4H-SiC (P63mc), Ga on Si's site next to Mg on Si's site, 4H polytype, charge 0, spin 3/2, on the hexagonal site of Si and the quasi-cubic site of Si, about Cs symmetry, nucleus: C with 3 Si at 1.85 to 1.87 Å and 1 Mg at 2.12 Å, 3.52 Å from the atom with the most spin, mean of 2 alike | r2SCAN on HSE06 geometries (remark: in a test radical the isotropic part was over 25% off the all-electron value) | ¹³C isotropic hyperfine parameter a_iso 19.6 MHz | b(¹³C) (where A∥ = a + 2b) 13.2 MHz